DFT results

ωB97M-V/SMD//B3LYP-D4 gives HF$_{2}$⁻-mediated In–N bond scission in the InN model cluster In(OH)F(H$_{2}$O)-NHIn(OH)$_{2}$(H$_{2}$O) in water (3 extra explicit H2O, [etchant] = 1 M, incoming ligand coordinates to the metal first) (remark: this method missed its lab check; includes the metal's uptake of water; the metal may hold too few waters; forms with a further bridge, which can be much lower, were left out) an electronic energy of the product complex relative to the isolated reactants of -148.7 kJ mol⁻¹.
ωB97M-V/SMD//B3LYP-D4 gives the aqueous cleavage of the Si-O bond of Si(OH)3-OSi(OH)3 (a cluster model of SiO2) by HF2⁻ with NH4⁺ (3 further explicit waters, etchant at 1 mol/L, its parts already together, associative path) (remark: this method missed its lab check) an electronic energy of the product complex relative to the isolated reactants of -78.2 kJ mol⁻¹.
ωB97M-V/SMD//B3LYP-D4 gives the aqueous cleavage of the Y-O bond of Y(OH)2(H2O)-OY(OH)2(H2O) (a cluster model of Y2O3) by HF with H3O⁺ (3 further explicit waters, etchant at 1 mol/L, its parts already together, a path on which the metal first binds the new group) (remark: this method missed its lab check; includes the metal's uptake of water; the metal may hold too few waters; forms with a further bridge, which can be much lower, were left out) an electronic energy of the product complex relative to the isolated reactants of -265.6 kJ mol⁻¹.
ωB97M-V/SMD//B3LYP-D4 gives H$_{3}$PO$_{4}$ attack on a B(OH)$_{2}$-OB(OH)$_{2}$ cluster representing B$_{2}$O$_{3}$ with B–O bond rupture in aqueous medium (associative pathway, 3 additional explicit waters, etchant concentration 1 mol/L) (remark: this method missed its lab check) an electronic energy of the product complex relative to the isolated reactants of -47.9 kJ mol⁻¹.
ωB97M-V/SMD//B3LYP-D4 predicts that the Si(NH$_{2}$)(OH)$_{2}$-N(SiH$_{3}$)$_{2}$ + H$_{3}$PO$_{4}$ reaction in water (Si–N bond breaking, silicon nitride cluster model) (associative pathway, 3 additional explicit waters, etchant concentration 1 mol/L) (remark: this method missed its lab check) has an electronic energy of the product complex relative to the isolated reactants of -91.7 kJ mol⁻¹.
ωB97M-V/SMD//B3LYP-D4 gives the aqueous cleavage of the Si-O bond of SiF2-O in the ring SiF2O(SiH2O)2 (a cluster model of strained SiO2) by water (helped by H3PO4) (associative pathway, 3 additional explicit waters, etchant concentration 1 mol/L) (remark: this method missed its lab check) an electronic energy of the product complex relative to the isolated reactants of -43.1 kJ mol⁻¹.
ωB97M-V/SMD//B3LYP-D4 gives the Si(NHSiH$_{3}$)$_{2}$(NH$_{2}$)-NHSiH$_{3}$ + HF reaction in water (Si–N bond breaking, silicon nitride cluster model) (associative pathway, 3 additional explicit waters, etchant concentration 1 mol/L) (remark: this method missed its lab check) an electronic energy of the product complex relative to the isolated reactants of -147.3 kJ mol⁻¹.
ωB97M-V/SMD//B3LYP-D4 predicts that the aqueous cleavage of the Si-N bond of Si(NH2)3-N(SiH3)2 (a cluster model of silicon nitride) by water (3 further explicit waters, in pure water, associative path) (remark: this method missed its lab check) has an electronic energy of the product complex relative to the isolated reactants of -97.3 kJ mol⁻¹.
ωB97M-V/SMD//B3LYP-D4 predicts that the aqueous cleavage of the Si-N bond of Si(NH2)3-NHSiH3 (a cluster model of silicon nitride) by H2O2 (keeping its O-O bond) (associative pathway, 3 additional explicit waters, etchant concentration 1 mol/L) (remark: this method missed its lab check) has an electronic energy of the product complex relative to the isolated reactants of -99.5 kJ mol⁻¹.
ωB97M-V/SMD//B3LYP-D4 gives the aqueous cleavage of the Si-Sn bond of SiH2(OH)-SnH3 (a cluster model of SiGeSn) by OH⁻ (3 further explicit waters, etchant at 1 mol/L, associative path) (remark: this method missed its lab check) an electronic energy of the product complex relative to the isolated reactants of -147.1 kJ mol⁻¹.
ωB97M-V/SMD//B3LYP-D4 predicts that the aqueous Si-Si bond oxidation reaction SiH$_{2}$(OH)-SiH$_{3}$ + H$_{2}$O$_{2}$ (cluster model of silicon) (with 3 extra water molecules treated explicitly, 1 mol L⁻¹ etchant, oxidation via a multistep mechanism) (remark: this method missed its lab check) has an electronic energy of the product complex relative to the isolated reactants of -575.5 kJ mol⁻¹.
ωB97M-V/SMD//B3LYP-D4 gives Si–Si bond scission by OH⁻ in water for the silicon model cluster Si(SiH$_{3}$)(OH)F–SiH$_{3}$ (associative pathway, 3 additional explicit waters, etchant concentration 1 mol/L) (remark: this method missed its lab check) an electronic energy of the product complex relative to the isolated reactants of -200.3 kJ mol⁻¹.
ωB97M-V/SMD//B3LYP-D4 gives the aqueous cleavage of the Si-N bond of Si(NH2)3-NHSiH3 (a cluster model of silicon nitride) by HF with HCl (3 further explicit waters, etchant at 1 mol/L, its parts already together, associative path) (remark: this method missed its lab check) an electronic energy of the product complex relative to the isolated reactants of -239.7 kJ mol⁻¹.
ωB97M-V/SMD//B3LYP-D4 predicts that the aqueous cleavage of the Si-O bond of Si(OSi(OH)3)F2-OSi(OH)3 (a cluster model of SiO2) by HF with H3O⁺ (associative mechanism, 3 additional explicit waters, preformed etchant complex at 1 mol/L) (remark: this method missed its lab check) has an electronic energy of the product complex relative to the isolated reactants of -51.3 kJ mol⁻¹.
ωB97M-V/SMD//B3LYP-D4 gives the aqueous cleavage of the P-O bond of PO(OH)2-OSi(OH)3 (a cluster model of phosphosilicate glass) by HF with H3O⁺ (associative mechanism, 3 additional explicit waters, preformed etchant complex at 1 mol/L) (remark: this method missed its lab check) an electronic energy of the product complex relative to the isolated reactants of -74.9 kJ mol⁻¹.
ωB97M-V/SMD//B3LYP-D4 gives the SiH$_{2}$(OH)-GeH$_{3}$ + H$_{2}$O$_{2}$ reaction in water (Si–Ge bond oxidation, cluster model of SiGe) (with 3 extra water molecules treated explicitly, 1 mol L⁻¹ etchant, oxidation via a multistep mechanism) (remark: this method missed its lab check) an electronic energy of the product complex relative to the isolated reactants of -504.5 kJ mol⁻¹.
ωB97M-V/SMD//B3LYP-D4 predicts that the aqueous cleavage of the B-N bond of B(OH)2-NHB(NH2)2 (a cluster model of boron nitride) by acid hydrolysis with H3O⁺ (associative pathway, 3 additional explicit waters, etchant concentration 1 mol/L) (remark: this method missed its lab check) has an electronic energy of the product complex relative to the isolated reactants of -107.5 kJ mol⁻¹.
ωB97M-V/SMD//B3LYP-D4 gives the aqueous cleavage of the Si-Sn bond of SiH3-SnH3 (a cluster model of SiGeSn) by F⁻ (3 further explicit waters, etchant at 1 mol/L, associative path) (remark: this method missed its lab check) an electronic energy of the product complex relative to the isolated reactants of -70.2 kJ mol⁻¹.
ωB97M-V/SMD//B3LYP-D4 gives OH⁻-mediated Ge–Si bond scission in the SiGe model cluster GeH(SiH$_{3}$)(OH)-SiH$_{3}$ in water (associative pathway, 3 additional explicit waters, etchant concentration 1 mol/L) (remark: this method missed its lab check) an electronic energy of the product complex relative to the isolated reactants of -56.6 kJ mol⁻¹.
ωB97M-V/SMD//B3LYP-D4 gives H$_{2}$F$_{3}$⁻-mediated Si–O bond scission in the SiO$_{2}$ model cluster Si(OSiH$_{3}$)$_{2}$(OH)-OSiH$_{3}$ in water (associative pathway, 3 additional explicit waters, etchant concentration 1 mol/L) (remark: this method missed its lab check) an electronic energy of the product complex relative to the isolated reactants of -58.2 kJ mol⁻¹.
ωB97M-V/SMD//B3LYP-D4 predicts that aqueous-phase silicon–nitrogen bond scission by OH⁻ in silicon oxynitride modeled as the Si(OSiH$_{3}$)$_{3}$-NHSiH$_{3}$ cluster (associative pathway, 3 additional explicit waters, etchant concentration 1 mol/L) (remark: this method missed its lab check) has an electronic energy of the product complex relative to the isolated reactants of -112.7 kJ mol⁻¹.
ωB97M-V/SMD//B3LYP-D4 gives the Si(OH)-Si + HF$_{2}$⁻ reaction in water (Si–Si cleavage below the dimer, H-capped Si9 cluster of Si(100)) (associative pathway, 3 additional explicit waters, etchant concentration 1 mol/L) (remark: this method missed its lab check) an electronic energy of the product complex relative to the isolated reactants of -133.6 kJ mol⁻¹.
ωB97M-V/SMD//B3LYP-D4 predicts that the breaking of the Si-Si dimer bond of SiF-Si by OH⁻ in aqueous solution (silicon modeled as a nine-atom Si(100) cage, terminated with H) (associative pathway, 3 additional explicit waters, etchant concentration 1 mol/L) (remark: this method missed its lab check) has an electronic energy of the product complex relative to the isolated reactants of -173.7 kJ mol⁻¹.
ωB97M-V/SMD//B3LYP-D4 gives the bond-cleaving attack of water, assisted by H$_{3}$PO$_{4}$, on the Si–N bond of the SiON cluster model Si(NHSiH$_{3}$)(OSiH$_{3}$)(OH)-NHSiH$_{3}$ in the aqueous phase (associative pathway, 3 additional explicit waters, etchant concentration 1 mol/L) (remark: this method missed its lab check) an electronic energy of the product complex relative to the isolated reactants of -99.2 kJ mol⁻¹.
ωB97M-V/SMD//B3LYP-D4 gives Si–Si bond scission by OH⁻ in water for the silicon model cluster SiH(SiH$_{3}$)(OH)–SiH$_{3}$ (associative pathway, 3 additional explicit waters, etchant concentration 1 mol/L) (remark: this method missed its lab check) an electronic energy of the product complex relative to the isolated reactants of -164.3 kJ mol⁻¹.
ωB97M-V/SMD//B3LYP-D4 gives the aqueous cleavage of the Si-N bond of Si(NH2)2F-NHSiH3 (a cluster model of silicon nitride) by water (helped by H2SO4) (3 further explicit waters, etchant at 1 mol/L, its parts already together, associative path) (remark: this method missed its lab check) an electronic energy of the product complex relative to the isolated reactants of -207.3 kJ mol⁻¹.
ωB97M-V/SMD//B3LYP-D4 gives HF attack on a GeCl$_{3}$-OGeH$_{3}$ cluster representing GeO$_{2}$ with Ge–O bond rupture in aqueous medium (associative pathway, 3 additional explicit waters, etchant concentration 1 mol/L) (remark: this method missed its lab check) an electronic energy of the product complex relative to the isolated reactants of -47.8 kJ mol⁻¹.
ωB97M-V/SMD//B3LYP-D4 predicts that the Si–N bond-breaking reaction between OH⁻ and a cluster mimicking silicon nitride (Si(NH$_{2}$)$_{2}$F-NHSiH$_{3}$) under aqueous conditions (1 further explicit water, etchant at 1 mol/L, associative path) (remark: this method missed its lab check; with so few waters the separated reactants lie too high, so the etchant seems too reactive) has an electronic energy of the product complex relative to the isolated reactants of -94.4 kJ mol⁻¹.
ωB97M-V/SMD//B3LYP-D4 gives aqueous Si-N bond rupture in the Si(OSiH$_{3}$)$_{2}$(NH$_{2}$)-NHSiH$_{3}$ cluster model of Si oxynitride with F⁻ as the etching species (associative pathway, 3 additional explicit waters, etchant concentration 1 mol/L) (remark: this method missed its lab check) an electronic energy of the product complex relative to the isolated reactants of -78.7 kJ mol⁻¹.
ωB97M-V/SMD//B3LYP-D4 gives H$_{3}$PO$_{4}$ attack on a Si(NH$_{2}$)$_{3}$-NHSi(CH$_{3}$)$_{3}$ cluster representing SiCN with Si–N bond rupture in aqueous medium (associative pathway, 3 additional explicit waters, etchant concentration 1 mol/L) (remark: this method missed its lab check) an electronic energy of the product complex relative to the isolated reactants of -208.1 kJ mol⁻¹.
ωB97M-V/SMD//B3LYP-D4 predicts that the aqueous cleavage of the Ge-N bond of Ge(OH)3-NH2 (a cluster model of the oxidised surface of a nitride of Ge) by acid hydrolysis with H3O⁺ (3 further explicit waters, etchant at 1 mol/L, associative path) (remark: this method missed its lab check) has an electronic energy of the product complex relative to the isolated reactants of -123.8 kJ mol⁻¹.
ωB97M-V/SMD//B3LYP-D4 predicts that H$_{3}$O⁺-assisted Si–O scission of Si(NH$_{2}$)$_{2}$(OH)-OSiH$_{3}$ (SiON cluster model) by HF in water (associative mechanism, 3 additional explicit waters, preformed etchant complex at 1 mol/L) (remark: this method missed its lab check) has an electronic energy of the product complex relative to the isolated reactants of -186.1 kJ mol⁻¹.